Calculated properties

| compound | space group | system | functional | remark | result |
|---|---|---|---|---|---|
| Li3Pb | Fm-3m | r2SCAN structure | LAK | - | ⟨vF⟩ 9.45 ×10⁵ m/s |
| SiGe | F4̄3m | Si recoil, bonded to 4 Ge, 144-atom cell at 0 K, kicked along [-1 -0.72 0.65], 11° from pointing at a bonded neighbour, on a line that passes 0.5 Å from the Ge atom 2.4 Å ahead, one trajectory after a recoil of 20.6 eV | r2SCAN molecular dynamics | - | time of maximum potential energy 133.8 fs; recoil atom displacement at peak potential energy 1.81 Å; minimum Ge–Ge distance reached in the cell 2.27 Å; Ge–Si distance of closest approach in the simulation cell 1.51 Å; minimum Si–Si distance reached in the cell 1.95 Å |
| Ti(NH₃)Br₃* → Ti(NH₂)Br₃* + H* on N/Ti-terminated TiN(100) | - | - | RPBE//rev-vdW-DF2 | this method puts whole depositions too far uphill | ΔE_rxn (species adsorbed separately) -0.52 eV |
| adsorbed layer of N(CH₃)₂ on Si-terminated NbSi₂(101̄2) | - | 1.53 nm² cell | r2SCAN+rVV10//rev-vdW-DF2 | not checked against measurements | adlayer energy of formation normalized per adsorbate, 0.7 adsorbates per nm², reference gases CH₄, NH₃ and H₂ 0.69 eV; adlayer energy of formation normalized per adsorbate, 2.0 adsorbates per nm², reference gases CH₄, NH₃ and H₂ 0.73 eV; adlayer energy of formation normalized per adsorbate, 3.3 adsorbates per nm², reference gases CH₄, NH₃ and H₂ 1.04 eV; adlayer energy of formation normalized per adsorbate, 3.9 adsorbates per nm², reference gases CH₄, NH₃ and H₂ 1.13 eV |